HSE predicts that the (100) surface of Tm(OH)2Cl (P21/m) (terminated by O over H, from the bulk band edges) (remark: 4f levels left out) has an E_vac − E_VBM of 8.03 eV.